First-principles data

r2SCAN with semicore states run on low-density amorphous InGaZnO₄ (5.24 g/cm³), In atom (bonded to 6 O at 2.10 to 2.50 Å), undefected host, quenched structure no. 2 (remark: such values missed their lab check, which had only other elements; a learned potential made the glass) finished: quadrupole coupling C_Q of ¹¹⁵In = -257 MHz
r2SCAN run on amorphous In-Zn-O with In:Zn = 1:3, In atom (bonded to 5 O and 1 H; to 5 O without the defect; 2.10 Å from the defect) at interstitial H (charge -1; as H on metal; nearest metals Zn at 1.8 Å, Zn at 1.9 Å, In at 2.1 Å, Zn at 2.9 Å and Zn at 3.0 Å) (remark: such values missed their lab check, which had only other elements; a learned potential made the glass; usually not the lowest form at this charge) finished: quadrupole coupling C_Q of ¹¹⁵In = 195 MHz, field-gradient asymmetry η = 0.17
HSE06 on r2SCAN geometries run on amorphous In-Zn-O with In:Zn = 1:2, In atom (with a share of the trapped electrons; neighbours O at 2.17, 2.19, 2.28, 2.28 and 2.41 Å; nearest metal Zn at 2.83 Å; 2.04 Å from the defect) at an O vacancy (charge 0; the missing O was bonded to 2 In and 3 Zn; nearest metals Zn at 2.0 Å, In at 2.0 Å, Zn at 2.1 Å, In at 2.2 Å and Zn at 2.5 Å) (remark: such values missed their lab check, which had only other elements; a learned potential made the glass; it may ionize in a larger cell) finished: quadrupole coupling C_Q of ¹¹⁵In = -213 MHz, field-gradient asymmetry η = 0.79
HSE06 on r2SCAN geometries run on amorphous phase of In-Ga-Zn-O with 2:3:1 cation stoichiometry, In atom (neighbours O at 2.10, 2.12, 2.22, 2.25 and 2.64 Å; H at 1.79 Å; nearest metal Ga at 3.25 Å; 1.79 Å from the defect) at interstitial H (charge -1; as H on metal; nearest metals In at 1.8 Å, Ga at 1.8 Å, Zn at 2.8 Å, Ga at 3.0 Å and In at 3.1 Å) (remark: such values missed their lab check, which had only other elements; a learned potential made the glass; usually not the lowest form at this charge) finished: quadrupole coupling C_Q of ¹¹⁵In = -309 MHz, field-gradient asymmetry η = 0.17
LAK on r2SCAN geometries run on amorphous In-Ga-O with In:Ga = 2:1, In atom (bonded to 7 O; to 6 O without the defect; 3.98 Å from the defect) at an O vacancy (charge 0; the missing O was bonded to 2 In and 1 Ga; nearest metals In at 1.5 Å, In at 1.8 Å, Ga at 1.9 Å, Ga at 3.5 Å and In at 3.6 Å) (remark: such values missed their lab check, which had only other elements; a learned potential made the glass) finished: quadrupole coupling C_Q of ¹¹⁵In = -250 MHz
r2SCAN run on amorphous phase of In-Ga-Zn-O with 5:1:3 cation stoichiometry, In atom (bonded to 5 O; 2.94 Å from the defect) at interstitial H (charge +1; as a hydroxyl; nearest metals In at 2.5 Å, In at 2.7 Å, Zn at 2.8 Å, In at 2.9 Å and In at 3.0 Å) (remark: such values missed their lab check, which had only other elements; a learned potential made the glass) finished: quadrupole coupling C_Q of ¹¹⁵In = -162 MHz, field-gradient asymmetry η = 0.58
LAK on r2SCAN geometries run on amorphous phase of In-Ga-Zn-O with 2:1:1 cation stoichiometry, In atom (bonded to 5 O at 2.06 to 2.31 Å), undefected host, quenched structure no. 1 (remark: such values missed their lab check, which had only other elements; a learned potential made the glass) finished: quadrupole coupling C_Q of ¹¹⁵In = -159 MHz
LAK on r2SCAN geometries run on amorphous In-Ga-Zn oxide (In:Ga:Zn = 1:1:2), In atom (bonded to 6 O; 2.70 Å from the defect) at interstitial H (charge -1; as a hydroxyl; nearest metals Ga at 2.5 Å, In at 2.7 Å, Ga at 2.8 Å, In at 3.0 Å and Zn at 3.1 Å) (remark: such values missed their lab check, which had only other elements; a learned potential made the glass; the structure isn't a minimum in HSE06; metals trap two of the electrons, and in HSE06 such forms are almost never as stable as charge +1; includes a lasting rearrangement of the glass) finished: quadrupole coupling C_Q of ¹¹⁵In = 173 MHz
HSE06 on r2SCAN geometries run on amorphous phase of In-Ga-Zn-O with 10:1:1 cation stoichiometry, In atom (bonded to 5 O; 3.51 Å from the defect) (the lower in coupling of 2 such) at interstitial H (charge +1; as a hydroxyl; nearest metals In at 2.5 Å, In at 2.7 Å, Zn at 2.7 Å, In at 2.9 Å and In at 3.1 Å) (remark: such values missed their lab check, which had only other elements; a learned potential made the glass) finished: quadrupole coupling C_Q of ¹¹⁵In = -258 MHz
HSE06 on r2SCAN geometries run on amorphous phase of In-Ga-Zn-O with 4:1:1 cation stoichiometry, In atom (bonded to 5 O; 3.06 Å from the defect) at an O vacancy holding two H (charge +2; as one H on metal and a hydroxyl; the missing O was bonded to 3 In and 1 Ga; nearest metals In at 2.2 Å, In at 2.2 Å, In at 2.3 Å, Ga at 2.4 Å and In at 3.1 Å) (remark: such values missed their lab check, which had only other elements; a learned potential made the glass) finished: quadrupole coupling C_Q of ¹¹⁵In = 164 MHz
HSE06 on r2SCAN geometries run on In₂O₃ (amorphous), In atom (bonded to 6 O; 3.91 Å from the defect) at interstitial H (charge -1; as a hydroxyl; nearest metals In at 2.7 Å, In at 2.8 Å, In at 2.9 Å, In at 3.0 Å and In at 3.1 Å) (remark: such values missed their lab check, which had only other elements; a learned potential made the glass; it may ionize in a larger cell; metals trap two of the electrons, and in HSE06 such forms are almost never as stable as charge +1) finished: quadrupole coupling C_Q of ¹¹⁵In = 137 MHz
LAK on r2SCAN geometries run on amorphous phase of In-Ga-Zn-O with 2:2:1 cation stoichiometry, In atom (bonded to 6 O; 2.95 Å from the defect) at interstitial H (charge -1; as a hydroxyl; nearest metals Zn at 2.5 Å, In at 2.7 Å, Zn at 2.7 Å, In at 3.0 Å and Ga at 3.1 Å) (remark: such values missed their lab check, which had only other elements; a learned potential made the glass; metals trap two of the electrons, and in HSE06 such forms are almost never as stable as charge +1) finished: quadrupole coupling C_Q of ¹¹⁵In = -227 MHz
r2SCAN with semicore states run on amorphous phase of In-Ga-Zn-O with 3:1:1 cation stoichiometry, In atom (bonded to 5 O at 2.07 to 2.20 Å), undefected host, quenched structure no. 2 (remark: such values missed their lab check, which had only other elements; a learned potential made the glass) finished: quadrupole coupling C_Q of ¹¹⁵In = 296 MHz